Within r2SCAN, Al self-interstitial diffusion along the Σ5(210)[001] symmetric tilt grain boundary of CsCl-type RuAl (remark: not checked against measurements) is found to have a migration barrier E_m, [001] direction of 1.16 eV and a migration barrier E_m, [1-20] direction of 2.91 eV. Within r2SCAN, diffusion of interstitial gold in α-quartz silica (path: the lowest for long-range travel along one line, charge -1) (remark: not checked against measurements) is found to have a diffusion barrier of 0.16 eV.